First-principles data

Task: estimate the r2SCAN result for Na3AlP2 (C2/c) (-3% biaxial strain in the (001) plane).
Answer: longest distance from Al to its first shell of neighbours 2.399 Å and strain normal to the (001) plane 2.235 %

Q: What does PBE+D3(BJ) give for TiSnTe₄ (P2/m, no. 10) (+1% uniaxial strain along [010])?
A: The lattice constant a is 6.154 Å, the lattice constant b is 3.868 Å, the lattice constant c is 7.261 Å, the density is 6.512 g/cm³, the mean distance to the nearest neighbour is 2.794 Å and the shortest distance from Ti to its first shell of neighbours is 2.747 Å.

Task: estimate the PBE result for HfTiO4 (Pmmm) (+2.25% shear strain between [100] and [010]) (remark: doubtful).
Answer: electron effective mass 1.00 electron masses

Q: What does r2SCAN give for Pd₂Ni₂GeSi₃ (Pm, no. 6)?
A: The density of states within about 0.2 eV of the Fermi level is 0.305 states/eV per atom.